DFT results

compound; symmetry; method; shear modulus [GPa]; Young's modulus [GPa]; ν; density [g/cc]; bulk modulus (K) [GPa]; universal anisotropy index A^U
Ca7Ag3N2; Cmmm; DFT-r2SCAN; 22.2; 57.4; 0.29; 3.72; 45.9; 0.52